| crystal | space group | system | theory | result |
|---|---|---|---|---|
| wolframite-type ScTaO<sub>4</sub> | - | +2% uniaxial deformation along [100] | AM05 | theoretical E<sub>g</sub> (direct) 4.056 eV |
| Sr<sub>2</sub>PdAg | No. 160 | - | MS0 | mean density of states in a window of roughly ±0.2 eV centred on E<sub>F</sub> 0.613 states/eV per atom; average Fermi velocity 5.087 10⁵ m/s |